Simulation summary

low-density amorphous structure of InGaZnO4 at 5.53 grams per cubic centimetre, O atom (bonded to 2 In and 1 Ga; 3.70 Å from the defect) at an O vacancy (charge 0; the missing O was bonded to 2 In and 1 Ga; nearest metals In at 1.9 Å, In at 2.0 Å, Ga at 2.9 Å, Zn at 3.9 Å and Zn at 4.0 Å); r2SCAN (remark: not checked against measurements; a learned potential made the glass; with the core hole its sign may differ); O 1s binding energy shift in the initial-state approximation, relative to the O mean in the pristine film: -0.24 eV; defect-induced initial-state shift in the O 1s binding energy of the same atom: -0.33 eV
cubic gallium phosphide, Ga vacancy (VGa), charge -1, spin 1, about C3v symmetry, nucleus: P with 4 Ga at 2.36 to 2.39 Å, 3.91 Å from the atom with the most spin, mean of 6 alike; DD-PBE0 on HSE06 geometries (remark: the isotropic part lacks core polarization); ³¹P isotropic hyperfine interaction a_iso: 13.8 MHz; axial hyperfine parameter b of phosphorus-31 (with A∥ = a + 2b): 8.35 MHz